Calculations on gadolinium orthoferrite perovskite with r2SCAN+U yield a density of 7.51 g/cm³. When it is measured, the density is 7.52 g/cm³ (orthorhombic perovskite).

Calculations on Ba3VO3(BO3) (P2_1) with r2SCAN+U yield a density of 5.10 g/cm³ and an energy above competing phases of 92 meV/atom.

With r²SCAN, we obtain for KMnCl4 (R-3) a density of 2.44 g/cm³, an energy above competing phases of 29 meV/atom and a cohesive energy of 3.21 eV/atom.

Calculations on KIF3 (P4_2/mmc) with GGA-PBE yield a density of 2.31 g/cm³, an energy above competing phases of 38 meV/atom and a cohesive energy of 3.02 eV/atom.

With r²SCAN, we obtain for NaLi3Zn2O4 (C2) a density of 3.72 g/cm³, an energy above competing phases of 41 meV/atom and a cohesive energy of 3.76 eV/atom.

With r²SCAN, we obtain for Na3Li3Hg2 (Pn-3m) a density of 4.61 g/cm³, an energy above competing phases of 48 meV/atom, a cohesive energy of 1.28 eV/atom and a states at Fermi level of 0.45 per eV per atom.

Calculations on RbBaNbSe4 (P21/m) with GGA-PBE yield a density of 4.12 g/cm³, an energy above competing phases of -91 meV/atom and a cohesive energy of 4.20 eV/atom.

Calculations on NiVO(PO4) (C2/c) with r2SCAN+U yield a density of 4.20 g/cm³.

Calculations on LuRh4Al3 (Cmmm) with r²SCAN yield a density of 9.53 g/cm³, an energy above competing phases of 60 meV/atom, a cohesive energy of 5.68 eV/atom and a states at Fermi level of 0.23 per eV per atom.

With r²SCAN, we obtain for K2CrMnAs2 (Pccm) a density of 3.74 g/cm³, a cohesive energy of 2.90 eV/atom and a states at Fermi level of 0.39 per eV per atom.

Calculations on LiPt2Al (Fm-3m) with r²SCAN yield a density of 13.27 g/cm³, an energy above competing phases of 18 meV/atom, a cohesive energy of 5.13 eV/atom and a states at Fermi level of 0.48 per eV per atom.

Calculations on BaS (barium sulfide) (P6_3/mmc) with r²SCAN yield a density of 4.23 g/cm³, an energy above competing phases of 104 meV/atom and a cohesive energy of 4.82 eV/atom. In the lab, BaS (Fm-3m) shows a cohesive energy of 918 kJ/mol (heats of formation). In the lab, BaS (cubic, Fm-3m) shows a density of 4.3 g/cm³ (293 K).

Calculations on Li5Fe2O8 (P2) with r2SCAN+U yield a density of 3.48 g/cm³ and an energy above competing phases of 125 meV/atom.

Calculations on UAlSi (I4_1md) with r²SCAN yield a density of 7.87 g/cm³, an energy above competing phases of -16 meV/atom, a cohesive energy of 4.95 eV/atom and a states at Fermi level of 0.18 per eV per atom.

With r²SCAN, we obtain for SmOsAl4Ge2 (R-3m) a density of 6.32 g/cm³, an energy above competing phases of 73 meV/atom and a states at Fermi level of 0.19 per eV per atom.

Calculations on Cu5AlS4 (P-42m) with r²SCAN yield a density of 4.96 g/cm³ and a cohesive energy of 3.88 eV/atom.

Calculations on FeOsO4 (I4_1md) with r2SCAN+U yield a density of 8.06 g/cm³.

With r2SCAN+U, we obtain for KFe2O3 (P2_1/m) a density of 4.64 g/cm³.

Calculations on CuZrCl6 (C2) with r²SCAN yield a density of 2.83 g/cm³, an energy above competing phases of 14 meV/atom and a cohesive energy of 3.75 eV/atom.

With GGA-PBE, we obtain for FeNiAs (P4/nmm) a density of 8.16 g/cm³, a cohesive energy of 4.34 eV/atom and a states at Fermi level of 0.51 per eV per atom.

With r²SCAN, we obtain for KBa2IO6 (Fm-3m) a density of 5.54 g/cm³, an energy above competing phases of 17 meV/atom and a cohesive energy of 4.24 eV/atom.

With r²SCAN, we obtain for Sr4La3Sb4Cl6 (R-3m) a density of 4.46 g/cm³, an energy above competing phases of 47 meV/atom, a cohesive energy of 4.32 eV/atom and a states at Fermi level of 0.29 per eV per atom.

Calculations on La2PdPtGe5As (P4mm) with r²SCAN yield a density of 8.27 g/cm³, an energy above competing phases of 106 meV/atom, a cohesive energy of 4.75 eV/atom and a states at Fermi level of 0.21 per eV per atom.

With r²SCAN, we obtain for ZrBe2 (P4_2/mmc) a density of 4.41 g/cm³, a cohesive energy of 4.57 eV/atom and a states at Fermi level of 0.83 per eV per atom. In experiments on ZrBe2 (P6/mmm), the density is 4.429 g/cm³ (X-ray density).